At the r2SCAN+U level, Ra2LaCu2CoO7 (Pmmm) shows a separation of the two highest valence bands in the VBM spin channel of 0.00 eV.
According to r2SCAN+U+rVV10, trigonal Ag1 Br8 Mn2 Rb3 (P-3m1, No. 164) has a separation of the two highest valence bands in the VBM spin channel of 0.18 eV.
At the r2SCAN+U level, monoclinic Mn1 O8 P2 Ra1 (C2/m, No. 12) shows a separation of the two highest valence bands in the VBM spin channel of 0.02 eV.
According to r2SCAN+U+rVV10, orthorhombic Cl5 Li1 Mn1 Tl2 (Cmc21, No. 36) has a separation of the two highest valence bands in the VBM spin channel of 0.26 eV.